{"formula": "α-cristobalite SiO2(101) with 4.9 single silanols per nm²", "case": "N atom (in C8H24N4O3Ta; bonded to 2 C and Ta; accepting an H bond from O; N-C 1.43 to 1.47 Å, N-Ta 2.17 Å; one of 3 alike) of the adsorbed product of the step O-Ta(NMe2)4* + O3 → O-Ta(NMe2)3(NMeCH2-OOOH)* (earlier: Ta(NMe2)5 binds at O-H and loses NMe2 as HNMe2), coverage 0.61 per nm²", "xc": "PBEsol ΔSCF on r2SCAN+rVV10 geometries", "remark": "its lab check passed, but had no case like this; the product may have lower forms", "core-level N 1s binding energy (from the vacuum level of the adsorbate-free surface, calibrated to one measured line) [eV]": 403.59}
{"formula": "Au/Hf(0001) (single adatom, B step, triangular microfacet)", "xc": "transition-state theory on RPBE with PBEsol's prefactor", "remark": "the same calculation in r2SCAN+rVV10 missed its lab check on barriers; the prefactor is assumed, and may be tenfold off", "rate per path of descending the step by exchange (25 °C) [s⁻¹]": 0.091, "rate per path of descending the step by exchange (100 °C) [s⁻¹]": 41, "rate per path of descending the step by exchange (250 °C) [s⁻¹]": 42000, "rate per path of descending the step by exchange (400 °C) [s⁻¹]": 2e+06}
{"formula": "ScN", "sg": "Fm-3m", "case": "in tension along [111], other stresses relaxed", "xc": "r2SCAN", "remark": "on a k-mesh that may miss the band edges; past the first instability in r2SCAN", "calculated band gap (at 25% tensile strain) [eV]": 0.00, "calculated band gap (at 27.5% tensile strain) [eV]": 0.00, "calculated band gap (at 30% tensile strain) [eV]": 0.00, "calculated band gap (at 32.5% tensile strain) [eV]": 0.00, "calculated band gap (at 35% tensile strain) [eV]": 0.00, "calculated band gap (at 37.5% tensile strain) [eV]": 0.00}
{"formula": "NbAs (niobium arsenide)", "sg": "I4₁md, no. 109", "case": "unsupported 0.68-nm-thick nanosheet with (112) faces, made, asymmetric slab of 6 atomic layers, ordered F adlayer of 3.2 atoms/nm² on the Nb-terminated top surface, T = 300 K, transport along [11-1]", "xc": "RPBE on rescaled r2SCAN geometries", "remark": "not checked against measurements; functionals differ widely on its moments; very sensitive to the Fermi level", "ballistic conductance per width [G₀/nm]": 1.02, "ballistic conductance per cross-sectional area [×10¹⁵ S/m²]": 0.115, "ratio to the bulk's ballistic conductance per area": 3.61, "ratio to the bulk's conductivity (at the same constant relaxation time)": 1.55, "share of the ballistic conductance in the majority spin channel [%]": 40}
{"formula": "rock-salt magnesium oxide", "case": "Au at the Mg position (AuMg), charge +1, spin 1, about Oh symmetry, nucleus: O with 5 Mg at 2.09 to 2.14 Å and 1 Au at 2.17 Å, 2.17 Å from the atom with the most spin, mean of 6 alike", "xc": "HSE06", "net p spin on the atom (in its PAW sphere) [electrons]": 0.149}
{"formula": "hafnon (hafnium silicate)", "case": "Co at the Hf position (CoHf), charge +1, spin 3, about C1 symmetry, nucleus: O with 1 Si at 1.72 Å and 1 Hf at 2.41 Å, 2.34 Å from the atom with the most spin", "xc": "r2SCAN on HSE06 geometries", "remark": "a lower, rearranged state exists; the ground state is unsure", "quadrupole coupling eQVzz/h of ¹⁷O [MHz]": -9.64, "net spin on the atom (in its Voronoi cell) [electrons]": 0.716}
{"formula": "gaseous TeCl(NMe2)", "case": "name: chloro(dimethylamido)tellurium", "xc": "G0W0@ωB97X-D3(BJ)//ωB97X-D3(BJ)", "remark": "not checked against measurements", "binding energy of occupied level 2 (counted from the highest, with levels of like energy grouped) [eV]": 9.4, "binding energy of occupied level 3 (counted from the highest, with levels of like energy grouped) [eV]": 11.1, "binding energy of occupied level 4 (counted from the highest, with levels of like energy grouped) [eV]": 11.7, "binding energy of occupied level 5 (counted from the highest, with levels of like energy grouped) [eV]": 12.1, "binding energy of occupied level 6 (counted from the highest, with levels of like energy grouped) [eV]": 13.2, "binding energy of occupied level 7 (counted from the highest, with levels of like energy grouped) [eV]": 13.6}
{"formula": "Ni₂Si (dinickel silicide)", "sg": "Pnma, no. 62", "case": "unsupported 1.75-nm-thick nanosheet with (001) faces, made, 30 atomic layers, Ni termination top and bottom, bulk-truncated d12(Ni–Si) = 0.64 Å", "xc": "PBEsol on rescaled r2SCAN geometries", "remark": "not checked against measurements", "excess energy over the bulk crystal (0 K) [eV/atom]": 0.178, "excess energy per nominal surface area (0 K) [J/m²]": 2.35}
{"formula": "gallium zinc oxide (amorphous, 1 Ga per 5 Zn)", "case": "O atom (bonded to 1 Ga and 2 Zn at 1.85 to 1.98 Å), defect-free, melt-quenched sample 3", "xc": "r2SCAN", "remark": "such values missed their lab check; a learned potential made the glass", "quadrupole coupling C_Q of ¹⁷O [MHz]": 4.90, "field-gradient asymmetry η": 0.31}
{"formula": "C (carbon)", "sg": "Fd-3m, no. 227", "case": "O–vacancy pair (OC–VC), charge +1, spin 1/2, about Cs symmetry, nucleus: O with 3 C at 1.54 Å, part of the defect, 2.75 Å from the atom with the most spin", "xc": "HSE06", "remark": "may be spin-contaminated", "isotropic ¹⁷O hyperfine coupling a [MHz]": -1.19, "axial ¹⁷O hyperfine coupling b (A∥ = a + 2b) [MHz]": -1.57, "quadrupole coupling eQVzz/h of ¹⁷O [MHz]": 12.6, "field-gradient asymmetry η": 0.00, "net spin on the atom (in its Voronoi cell) [electrons]": 0.009, "net p spin on the atom (in its PAW sphere) [electrons]": 0.003}
{"formula": "reaction NiCp(NO)* → Ni(Cp)* + NO* on Al/Ni-terminated NiAl(110) precovered with 22.4 Ni per nm²", "case": "cell cross-section 0.94 nm^2", "xc": "rev-vdW-DF2", "remark": "this method missed its lab check on clean surfaces' barriers; the surface itself rearranges; the layer rearranges into a higher form than its reference, and a lower one may exist", "energy of the transition state relative to the gas-phase reactant [eV]": -3.10}
{"formula": "AlN(10-10), with one F on each top Al and one H on each top N, after replacing 1.1 N per nm² by 3 F each", "case": "0.93 nm² cell", "xc": "rev-vdW-DF2//r2SCAN+rVV10", "remark": "a rebuilt layer, which a real surface needn't reach", "shift of the vacuum level from the unmodified surface (against the potential deep in the slab) [eV]": 0.29}
{"formula": "SiMe3Cl adsorbed on bare β-Si3N4(10-10)", "case": "coverage 0.76 per nm², intact", "xc": "ωB97M-V//r2SCAN+rVV10", "remark": "not checked against measurements; at best metastable, as a reacted form is lower in r2SCAN+rVV10", "adsorption energy (negative if bound) [eV]": -1.51}
{"formula": "substrate-free ZrO₂ film with a thickness of 6 cation layers, cut parallel to the (100) plane of the polar Pca21 crystal", "case": "clean 1×2 slab, polar direction c, 1 V_O and 2 substitutional Sc on Zr sites per 51 Å² cell, dopants in cation layer 2 (surface = 1)", "xc": "r2SCAN+rVV10", "remark": "not checked against measurements; includes a move of the O vacancy to the surface", "solution energy (taking up bixbyite Sc2O3 and giving off monoclinic ZrO2) [eV per Sc]": 0.448, "change on doping in the vacuum-level step (face near the dopants minus far face) [eV]": 0.09}
{"formula": "the reaction Ru(Me-amd)2(CO)2* → Ru(Me-amd)(CO)2* + Me-amd* on Ru(10-15) precovered with 5.9 CO per nm²", "case": "1.69 nm² cell, Me-amd: N,N'-dimethylacetamidinate", "xc": "harmonic transition-state theory on rev-vdW-DF2", "remark": "this method missed its lab check on clean surfaces' barriers; may be too fast, as any rise to the separated fragments isn't counted", "log10 of the forward rate constant in s⁻¹ (200 °C)": 10.2, "log10 of the forward rate constant in s⁻¹ (300 °C)": 10.8, "log10 of the forward rate constant in s⁻¹ (400 °C)": 11.1}
{"formula": "baddeleyite (zirconia)", "case": "Y at the Zr position (YZr), total spin moment of 2 μB in the +1 charge state and 1 μB in the 0 charge state, with a metastable structure in the +1 charge state", "xc": "HISS", "remark": "the same atoms are lower as another defect; the host also self-traps holes; such values missed their lab check", "vertical photoionization energy (hole release from charge +1) [eV]": 2.18}